Task: estimate the PBEsol result for the (010) surface of Sc4AsTe4 (C2/m) (8.0 Å film).
Answer: density of states within about 0.2 eV of the Fermi energy 0.466 states/eV per atom

Q: What does HSEsol+SOC give for a (001) film of Ca4LaSe5 (about 15 Å thick ({100} on the underlying cubic axes), with Mg for the outermost Ca)?
A: The density of states within about 0.2 eV of the Fermi energy is 0.156 states/eV per atom.

Q: What does r2SCAN+SOC give for the (110) surface of Pd8Al2Sb (C2/m) (11.6 Å film)?
A: The density of states within about 0.2 eV of the Fermi energy is 0.382 states/eV per atom.

Q: What does PBEsol give for the (10-10) surface of Zr6CuTe2 (P-62m) (19.7 Å film)?
A: The density of states within about 0.2 eV of the Fermi energy is 0.990 states/eV per atom.

Task: estimate the HSE03 result for the (010) surface of La6P5S (C2/m) (6.3 Å film).
Answer: density of states within about 0.2 eV of the Fermi energy 0.350 states/eV per atom

Q: What does HSE06 give for a (100)-oriented surface of Sc5GeTe4 (I4/m) (film 13.7 angstroms in thickness)?
A: The density of states within about 0.2 eV of the Fermi energy is 0.522 states/eV per atom.

Task: estimate the PBEsol result for a (001) thin film of HfCoAl2 (thickness: approx. 13 Å, indexing: ordered cell, substitution: Sn for outermost Al).
Answer: density of states within about 0.2 eV of the Fermi energy 0.707 states/eV per atom

Q: What does r2SCAN+SOC give for the (100) surface of YPt3As (I4mm) (10.0 Å film)?
A: The density of states within about 0.2 eV of the Fermi energy is 0.586 states/eV per atom.

Q: What does optB88-vdW give for the (100) surface of TiNb3C2N2 (I4/mmm) (4.4 Å film)?
A: The density of states within about 0.2 eV of the Fermi energy is 0.485 states/eV per atom.

Q: What does WC give for a (110)-oriented surface of YSc4 (I4/m) (film 5.2 angstroms in thickness)?
A: The density of states within about 0.2 eV of the Fermi energy is 2.644 states/eV per atom.

Q: What does N12 give for a (110) thin film of MgMnAu2 (approximately 9 Å thick)?
A: The density of states within about 0.2 eV of the Fermi energy is 0.586 states/eV per atom, the spin polarisation near the Fermi level is -38.64 % and the largest on-site spin moment is 3.783 μ_B.

Q: What does LDA give for a (100)-oriented surface of TiMo2Ga2 (P4/mbm) (film 16.7 angstroms in thickness)?
A: The density of states within about 0.2 eV of the Fermi energy is 0.673 states/eV per atom.

Q: What does r²SCAN give for the (11-20) surface of LaRhGa (P63/mmc) (4.4 Å film) (remark: doubtful)?
A: The density of states within about 0.2 eV of the Fermi energy is 0.665 states/eV per atom.

Task: estimate the r2SCAN+D3(BJ)-ATM result for a (110)-oriented surface of TaNbWSi6 (Fmm2) (film 8.0 angstroms in thickness).
Answer: density of states within about 0.2 eV of the Fermi energy 0.394 states/eV per atom

Task: estimate the HSE06 result for a (001)-oriented surface of Co2Cu2Al (I4/mmm) (film 7.1 angstroms in thickness) (remark: doubtful: the run may have ended in a false, metastable or unconverged electronic or spin state).
Answer: density of states within about 0.2 eV of the Fermi energy 0.447 states/eV per atom, spin polarisation near the Fermi level -39.80 % and largest on-site spin moment 1.620 μ_B

Q: What does r²SCAN give for a (100)-oriented surface of TaNbSe8 (P422) (film 17.6 angstroms in thickness)?
A: The density of states within about 0.2 eV of the Fermi energy is 0.257 states/eV per atom.

Q: What does PBEsol give for a (10-10)-oriented surface of Ca2Cu4SiGe (P-3m1) (film 10.6 angstroms in thickness) (remark: doubtful)?
A: The density of states within about 0.2 eV of the Fermi energy is 0.450 states/eV per atom.

Q: What does HSE06 give for a (10-10) thin film of Y3RhGa3Sn2 (thickness: approx. 12 Å, indexing: ordered cell, substitution: Pb for outermost Sn)?
A: The density of states within about 0.2 eV of the Fermi energy is 0.432 states/eV per atom.

Task: estimate the PBEsol result for Pd3S (Cmcm).
Answer: density of states within about 0.2 eV of the Fermi energy 0.385 states/eV per atom

Task: estimate the mBEEF result for YPdGe2 (Cmcm).
Answer: density of states within about 0.2 eV of the Fermi energy 0.309 states/eV per atom

Task: estimate the r²SCAN result for a (10-10) film of Hf2AlB6 (about 9 Å thick ({11-20} on the underlying hexagonal axes), with Nb for the outermost Hf).
Answer: density of states within about 0.2 eV of the Fermi energy 0.302 states/eV per atom

Task: estimate the HSE06 result for a (101) thin film of LaPd4In2 (roughly 9 angstroms thick, using the ordered phase's crystallographic axes).
Answer: density of states within about 0.2 eV of the Fermi energy 0.347 states/eV per atom

Q: What does HSE06 give for TiNbCAs (P-3m1)?
A: The density of states within about 0.2 eV of the Fermi energy is 0.204 states/eV per atom.

Task: estimate the r2SCAN+rVV10 result for a (110)-oriented surface of RhCu5 (P4/mmm) (film 3.7 angstroms in thickness).
Answer: density of states within about 0.2 eV of the Fermi energy 0.880 states/eV per atom